| compound | case | functional | remark | result |
|---|---|---|---|---|
| M-phase (P21/c) HfO₂ (001) film with 6 layers of metal ions and vacuum on both sides | 2×1 cell, bare, doped with 1 La for Hf and 1 F for O per 53 Å² cell, dopants in the second cation layer | PBEsol on r2SCAN+rVV10 geometries | not checked against measurements; includes a lasting rearrangement of the host | solution energy of lanthanum for host + hexagonal La₂O₃ + HF → La-doped host + monoclinic HfO₂ + H₂O -0.342 eV per La; vacuum-level offset of the doped film minus that of the undoped film (dopant-side face relative to the opposite face) 0.18 eV |
| a free-standing (101) film of 6 cation layers cut from tetragonal (P42/nmc) ZrO2 | indexed on a 3.6 × 3.6 × 5.2 Å cell, with 2 H2O taken up on each face, doped with 1 La for Zr and 1 interstitial H per 45 Å² cell, dopants in the second cation layer | PBEsol on r2SCAN+rVV10 geometries | not checked against measurements | E_sol vs. La₂O₃ (hexagonal, consumed), H₂O (consumed) and ZrO₂ (monoclinic, released) -0.522 eV per La |
| Pca2_1 Hf₀.₅Zr₀.₅O₂ (001) slab in vacuum (6 cation layers) | polar axis c, Hf and Zr in alternate planes, 1×2 cell, with 2 × (OH⁻ added on the positive face and H⁺ added on the negative face), doped with 2 La for Hf and 1 O vacancy per 53 Å² cell, dopants in the middle layers | r2SCAN+rVV10 | not checked against measurements; includes a rearrangement of a face | solution energy (hexagonal La₂O₃ consumed, monoclinic HfO₂ formed) 0.177 eV per La |